Calculations on CuSe$_{6}$Cl$_{2}$ (space group P$\bar{1}$) with constrained RPA (on PBEsol's bands without spin) yield a ratio of the intersite electron-transfer energy cost to the hopping-induced orbital broadening of 1.90, a correlation strength U/W of the frontier d bands from constrained RPA of 1.56 and a cRPA Hubbard U for the frontier d bands of 0.80 eV. Calculations on KCu$_{2}$H$_{3}$O$_{2}$(SO$_{4}$)$_{2}$ (space group C2/m) with constrained RPA (on PBEsol's bands without spin) yield a ratio of the intersite electron-transfer energy cost to the hopping-induced orbital broadening of 5.13, a correlation strength U/W of the frontier d bands from constrained RPA of 5.48 and a cRPA Hubbard U for the frontier d bands of 3.0 eV. With constrained RPA (on r²SCAN's bands without spin), we obtain for Tl$_{2}$VBr$_{4}$F$_{2}$ (space group I4/mmm) a ratio of the intersite electron-transfer energy cost to the hopping-induced orbital broadening of 6.13, a correlation strength U/W of the frontier d bands from constrained RPA of 4.53 and a cRPA Hubbard U for the frontier d bands of 2.6 eV.